HSE06 gives BeSiSb2 (I-42d) a calculated minimum direct band gap of 1.33 eV, a calculated band gap including spin-orbit coupling of 0.73 eV and a calculated lowest direct energy gap with spin–orbit effects of 1.14 eV. r2SCAN predicts that Ca3BN3 (P63/m) has a principal component of the electric field gradient at the calcium site of 5.71 ×10²¹ V/m², a quadrupole asymmetry parameter for calcium of 0.26, a modulus of the calcium nuclear quadrupole coupling e²Qq/h of 5.63 MHz, a highest Ca NQR frequency of 1.20 MHz, a principal component of the electric field gradient at the boron site of 2.34 ×10²¹ V/m² and a quadrupole asymmetry parameter for boron of 0.00. r2SCAN predicts that Rb2Pd3ZrS6 (Fmmm) has a mean energy of the filled sulfur 3p states measured from the valence band edge of -2.75 eV. r2SCAN predicts that CsLi2TaSe4 (Ama2) has an E_g (r2SCAN, no SOC) of 2.49 eV. r2SCAN predicts that AgBiO(SeO4) (C2/c) has a Se 4p orbital occupancy per atom of 1.4, a mean energy of the filled selenium 4p states measured from the valence band edge of -8.00 eV, an O 2p orbital occupancy per atom of 4.8 and a mean energy of the filled oxygen 2p states measured from the valence band edge of -4.55 eV. r²SCAN+rVV10 gives AlSeBr7 (Pc) an elastic stiffness constant C11 of 21.6 GPa, an elastic stiffness constant C12 of 5.9 GPa, an elastic stiffness constant C13 of 7.5 GPa, an elastic stiffness constant C22 of 22.4 GPa, an elastic stiffness constant C23 of 10.7 GPa and an elastic stiffness constant C33 of 13.4 GPa. r2SCAN predicts that Sm2Co3Ga9 (Cmcm) has a ⟨V_Bader⟩(Sm) of 17.6 Å3, a ⟨V_Bader⟩(Co) of 14.3 Å3 and a ⟨V_Bader⟩(Ga) of 15.8 Å3. r2SCAN predicts that Sc6VO12 (R-3) has a shortest V–O bond length of 1.88 Å and a shortest Sc–O bond length of 2.03 Å.